Simulation summary

compound & system & theory & remark & result \\
\hline
In-Ga-Zn oxide (amorphous, 2:2:1 metal atomic ratio) & O atom (of a hydroxyl; neighbours Zn at 2.00 Å (which has 4 O), In at 2.18 Å (6 O); H at 0.976 Å; 0.98 Å from the defect) at interstitial H (charge +1; as a hydroxyl; nearest metals Zn at 2.4 Å, Zn at 2.4 Å, In at 2.7 Å, In at 3.4 Å and Ga at 3.5 Å) & DFT (r2SCAN) & such values missed their lab check; a learned potential made the glass & C_Q (e²qQ/h) of ¹⁷O 6.64 MHz; electric field gradient asymmetry parameter 0.75 \\
amorphous In-Ga-O with In:Ga = 1:1 & O atom (neighbours In at 2.19 Å (which has 4 O), In at 2.20 Å (5 O), In at 2.21 Å (6 O), In at 2.24 Å (5 O); 2.76 Å from the defect) at an O vacancy (charge 0; the missing O was bonded to 2 In and 1 Ga; nearest metals Ga at 1.7 Å, In at 1.9 Å, In at 2.0 Å, Ga at 3.7 Å and In at 3.7 Å) & DFT (r2SCAN) & such values missed their lab check; a learned potential made the glass; the structure isn't a minimum in HSE06 & C_Q (e²qQ/h) of ¹⁷O 1.73 MHz; electric field gradient asymmetry parameter 0.28 \\
amorphous In-Ga-Zn oxide (In:Ga:Zn = 1:2:1) & O atom (bonded to 1 In and 3 Zn; 2.46 Å from the defect) at an O vacancy holding two H (charge 0; as two H on metals; the missing O was bonded to 1 In, 2 Ga and 1 Zn; nearest metals Ga at 1.8 Å, Ga at 2.1 Å, In at 2.1 Å, Zn at 2.6 Å and Zn at 3.6 Å) & HSE06 on r2SCAN geometries & such values missed their lab check; a learned potential made the glass & C_Q (e²qQ/h) of ¹⁷O 1.74 MHz \\
amorphous InGaZnO$_4$ & O atom (bonded to 1 In, 1 Ga and 1 Zn; 3.33 Å from the defect) at an O vacancy holding one H (charge +1; as H on metal; the missing O was bonded to 1 In, 2 Ga and 1 Zn; nearest metals Ga at 1.9 Å, Zn at 2.1 Å, In at 2.3 Å, Ga at 2.5 Å and Ga at 2.9 Å) & LAK on r2SCAN geometries & such values missed their lab check; a learned potential made the glass & C_Q (e²qQ/h) of ¹⁷O 4.83 MHz \\
In-Ga-Zn oxide (amorphous, 4:2:3 metal atomic ratio) & O atom (bonded to 3 In and 1 Zn at 1.96 to 2.21 Å), quenched, defect-free, sample ID 1 & LAK on r2SCAN geometries & such values missed their lab check; a learned potential made the glass & C_Q (e²qQ/h) of ¹⁷O 2.28 MHz \\
amorphous In-Zn oxide (In:Zn = 2:1) & O atom (bonded to 3 In and 1 Zn; 3.14 Å from the defect) at interstitial H (charge -1; as a hydroxyl; nearest metals In at 2.6 Å, Zn at 2.7 Å, In at 2.7 Å, In at 2.7 Å and Zn at 2.8 Å) & HSE06 on r2SCAN geometries & such values missed their lab check; a learned potential made the glass; it may ionize in a larger cell; metals trap two of the electrons, and in HSE06 such forms are almost never as stable as charge +1 & C_Q (e²qQ/h) of ¹⁷O -1.81 MHz \\
In-Ga-Zn oxide (amorphous, 2:1:3 metal atomic ratio) & O atom (bonded to 1 In, 2 Ga and 1 Zn; 2.74 Å from the defect) at an O vacancy (charge +2; the missing O was bonded to 2 In and 1 Zn; nearest metals Zn at 2.1 Å, In at 2.2 Å, In at 2.3 Å, In at 3.3 Å and Zn at 3.5 Å) & DFT (r2SCAN) & such values missed their lab check; a learned potential made the glass & C_Q (e²qQ/h) of ¹⁷O 3.47 MHz; electric field gradient asymmetry parameter 0.25 \\
amorphous In-Zn-O with In:Zn = 1:1 & O atom (bonded to 2 In and 2 Zn; 3.89 Å from the defect) at an O vacancy holding two H (charge 0; as two H on metals; the missing O was bonded to 4 In; nearest metals In at 2.1 Å, In at 2.2 Å, In at 2.2 Å, In at 2.3 Å and Zn at 3.5 Å) & HSE06 on r2SCAN geometries & such values missed their lab check; a learned potential made the glass & C_Q (e²qQ/h) of ¹⁷O 1.93 MHz \\
amorphous In-Ga-Zn oxide (In:Ga:Zn = 3:1:2) & O atom (bonded to 2 In and 1 Zn at 2.01 to 2.12 Å), defect-free, quenched sample 5 & LAK on r2SCAN geometries & such values missed their lab check; a learned potential made the glass & C_Q (e²qQ/h) of ¹⁷O 5.24 MHz \\
amorphous In-Zn-O with In:Zn = 1:2 & O atom (bonded to 3 In and 1 Zn; 3.10 Å from the defect) at an O vacancy (charge 0; the missing O was bonded to 4 In; nearest metals In at 1.7 Å, In at 1.8 Å, In at 2.5 Å, Zn at 2.9 Å and In at 2.9 Å) & LAK on r2SCAN geometries & such values missed their lab check; a learned potential made the glass; includes a lasting rearrangement of the glass & C_Q (e²qQ/h) of ¹⁷O -1.91 MHz \\
In-Ga-Zn oxide (amorphous, 5:1:3 metal atomic ratio) & O atom (bonded to 3 In and 1 Zn; 3.45 Å from the defect) at interstitial H (charge -1; as H on metal; nearest metals In at 1.8 Å, Zn at 1.9 Å, In at 2.3 Å, Ga at 2.5 Å and Zn at 3.4 Å) & HSE06 on r2SCAN geometries & such values missed their lab check; a learned potential made the glass; usually not the lowest form at this charge; the sign means little, as η is near 1 & C_Q (e²qQ/h) of ¹⁷O -1.85 MHz \\
In-Ga-Zn oxide (amorphous, 2:1:1 metal atomic ratio) & O atom (bonded to 2 In and 2 Zn; 3.93 Å from the defect) at an O vacancy holding one H (charge -1; as H on metal; the missing O was bonded to 2 In and 1 Ga; nearest metals In at 1.9 Å, Ga at 2.1 Å, In at 2.3 Å, Zn at 2.7 Å and Zn at 3.2 Å) & DFT (r2SCAN) & such values missed their lab check; a learned potential made the glass; it may ionize in a larger cell; metals trap two of the electrons, and in HSE06 such forms are almost never as stable as charge +1 & C_Q (e²qQ/h) of ¹⁷O -3.84 MHz; electric field gradient asymmetry parameter 0.77 \\
amorphous In$_2$O$_3$ & O atom (bonded to 3 In; 3.37 Å from the defect) at an O vacancy holding two H (charge 0; as two H on metals; the missing O was bonded to 4 In; nearest metals In at 2.0 Å, In at 2.1 Å, In at 2.9 Å, In at 3.2 Å and In at 3.6 Å) & HSE06 on r2SCAN geometries & such values missed their lab check; a learned potential made the glass; the structure isn't a minimum in HSE06 & C_Q (e²qQ/h) of ¹⁷O 6.31 MHz \\
In-Ga-Zn oxide (amorphous, 1:1:2 metal atomic ratio) & O atom (bonded to 1 In, 1 Ga and 2 Zn; to 2 In and 2 Zn without the defect; 3.16 Å from the defect) at an O vacancy holding one H (charge -1; as H on metal; the missing O was bonded to 1 In and 2 Zn; nearest metals Zn at 1.9 Å, Zn at 2.3 Å, Zn at 2.9 Å, In at 2.9 Å and Zn at 3.3 Å) & HSE06 on r2SCAN geometries & such values missed their lab check; a learned potential made the glass; it may ionize in a larger cell; metals trap two of the electrons, and in HSE06 such forms are almost never as stable as charge +1; includes a lasting rearrangement of the glass & C_Q (e²qQ/h) of ¹⁷O 3.12 MHz \\
In-Ga-Zn oxide (amorphous, 3:1:1 metal atomic ratio) & O atom (of a hydroxyl; neighbours Zn at 2.12 Å (which has 4 O), In at 2.22 Å (6 O), In at 2.23 Å (5 O); H at 0.975 Å; 0.97 Å from the defect) at interstitial H (charge +1; as a hydroxyl; nearest metals In at 2.5 Å, Zn at 2.6 Å, In at 2.8 Å, In at 2.8 Å and Zn at 2.8 Å) & DFT (r2SCAN) & such values missed their lab check; a learned potential made the glass; includes a lasting rearrangement of the glass & C_Q (e²qQ/h) of ¹⁷O -5.98 MHz; electric field gradient asymmetry parameter 0.22 \\
amorphous Ga$_2$O$_3$ & O atom (bonded to 3 Ga; 3.81 Å from the defect) at an O vacancy (charge 0; the missing O was bonded to 3 Ga; nearest metals Ga at 1.5 Å, Ga at 1.6 Å, Ga at 2.5 Å, Ga at 3.3 Å and Ga at 3.3 Å) & HSE06 on r2SCAN geometries & such values missed their lab check; a learned potential made the glass & C_Q (e²qQ/h) of ¹⁷O 6.33 MHz \\
In-Ga-Zn oxide (amorphous, 1:1:4 metal atomic ratio) & O atom (bonded to 1 Ga and 3 Zn at 1.91 to 2.00 Å), quenched, defect-free, sample ID 1 & LAK on r2SCAN geometries & such values missed their lab check; a learned potential made the glass & C_Q (e²qQ/h) of ¹⁷O 2.06 MHz \\
amorphous In-Zn-O with In:Zn = 1:3 & O atom (bonded to 1 In and 3 Zn; 2.87 Å from the defect) at an O vacancy (charge +2; the missing O was bonded to 4 In; nearest metals In at 2.2 Å, In at 2.5 Å, In at 2.6 Å, In at 2.6 Å and Zn at 2.9 Å) & DFT (r2SCAN) & such values missed their lab check; a learned potential made the glass & C_Q (e²qQ/h) of ¹⁷O -2.12 MHz; electric field gradient asymmetry parameter 0.34 \\
In-Ga-Zn oxide (amorphous, 10:1:1 metal atomic ratio) & O atom (bonded to 4 In; 2.74 Å from the defect) (the higher in coupling of 2 such) at an O vacancy holding one H (charge +1; as H on metal; the missing O was bonded to 4 In; nearest metals In at 2.2 Å, In at 2.2 Å, In at 2.3 Å, In at 2.3 Å and In at 3.4 Å) & HSE06 on r2SCAN geometries & such values missed their lab check; a learned potential made the glass & C_Q (e²qQ/h) of ¹⁷O 2.98 MHz \\
In-Ga-Zn oxide (amorphous, 2:1:2 metal atomic ratio) & O atom (bonded to 3 In and 1 Zn at 2.07 to 2.20 Å), quenched, defect-free, sample ID 3 & LAK on r2SCAN geometries & such values missed their lab check; a learned potential made the glass & C_Q (e²qQ/h) of ¹⁷O -1.98 MHz \\
amorphous In-Zn-O with In:Zn = 5:1 & O atom (neighbours Zn at 2.06 Å (which has 5 O), In at 2.15 Å (5 O), In at 2.24 Å (6 O), In at 2.40 Å (5 O); 3.84 Å from the defect) at an O vacancy (charge 0; the missing O was bonded to 4 In; nearest metals In at 1.8 Å, In at 2.0 Å, In at 2.8 Å, In at 2.8 Å and In at 3.7 Å) & LAK on r2SCAN geometries & such values missed their lab check; a learned potential made the glass; the structure isn't a minimum in HSE06; it may ionize in a larger cell; includes a lasting rearrangement of the glass & C_Q (e²qQ/h) of ¹⁷O -0.73 MHz; electric field gradient asymmetry parameter 0.71 \\
In-Ga-Zn oxide (amorphous, 1:3:2 metal atomic ratio) & O atom (bonded to 1 Ga and 3 Zn; 3.46 Å from the defect) at interstitial H (charge -1; as a hydroxyl; nearest metals Ga at 2.4 Å, Zn at 2.6 Å, In at 2.9 Å, Zn at 3.0 Å and Zn at 3.0 Å) & HSE06 on r2SCAN geometries & such values missed their lab check; a learned potential made the glass; metals trap two of the electrons, and in HSE06 such forms are almost never as stable as charge +1; includes a lasting rearrangement of the glass & C_Q (e²qQ/h) of ¹⁷O 2.38 MHz \\
amorphous In-Zn-O with In:Zn = 1:5 & O atom (bonded to 3 Zn; to 4 Zn without the defect; 1.61 Å from the defect) at interstitial H (charge -1; as a hydroxyl; nearest metals Zn at 2.3 Å, Zn at 2.3 Å, Zn at 2.6 Å, Zn at 2.7 Å and Zn at 2.9 Å) & HSE06 on r2SCAN geometries & such values missed their lab check; a learned potential made the glass; it may ionize in a larger cell; metals trap two of the electrons, and in HSE06 such forms are almost never as stable as charge +1; the sign means little, as η is near 1 & C_Q (e²qQ/h) of ¹⁷O 3.50 MHz \\
amorphous In-Ga-Zn oxide (In:Ga:Zn = 4:1:1) & O atom (bonded to 1 In and 3 Zn; 2.83 Å from the defect) at interstitial H (charge -1; as H on metal; nearest metals In at 1.8 Å, Zn at 2.1 Å, In at 2.6 Å, Zn at 2.8 Å and In at 3.0 Å) & DFT (r2SCAN) & such values missed their lab check; a learned potential made the glass; usually not the lowest form at this charge & C_Q (e²qQ/h) of ¹⁷O -1.61 MHz; electric field gradient asymmetry parameter 0.53 \\
amorphous In-Ga-Zn oxide (In:Ga:Zn = 5:1:6) & O atom (bonded to 1 In, 1 Ga and 2 Zn at 1.88 to 2.29 Å), defect-free, quenched sample 3 & LAK on r2SCAN geometries & such values missed their lab check; a learned potential made the glass & C_Q (e²qQ/h) of ¹⁷O -1.93 MHz \\
amorphous Ga-Zn oxide (Ga:Zn = 1:5) & O atom (bonded to 1 Ga and 3 Zn; 2.80 Å from the defect) at an O vacancy (charge +2; the missing O was bonded to 1 Ga and 3 Zn; nearest metals Zn at 2.1 Å, Zn at 2.2 Å, Zn at 2.3 Å, Ga at 2.4 Å and Zn at 3.5 Å) & DFT (r2SCAN) & such values missed their lab check; a learned potential made the glass; includes a lasting rearrangement of the glass; the sign means little, as η is near 1 & C_Q (e²qQ/h) of ¹⁷O 3.43 MHz; electric field gradient asymmetry parameter 1 \\